First-principles data

According to DFT-r2SCAN, RbNa2PtF8 [P2/m] has a m*_h,a of 4.5 mₑ, a hole effective mass along c of 14 mₑ and a hole effective mass along the b axis of 37 mₑ.

At the r²SCAN+rVV10 level, Cs2TcBr2Cl4 [C2/m, #12] shows a hole effective mass along c of 5.1 mₑ, a hole effective mass along the b axis of 5.1 mₑ and a m*_h,a of 23 mₑ.

According to r²SCAN+rVV10, Ba2Ca2BiSbO [I4mm, #107] has a m* of holes parallel to the (001) plane of 0.18 mₑ and a hole effective mass along c of 3.0 mₑ.

According to r²SCAN+U, LaNiIrO6 [P312, #149] has a m* of holes parallel to the (001) plane of 10 mₑ and a hole effective mass along c of 10 mₑ.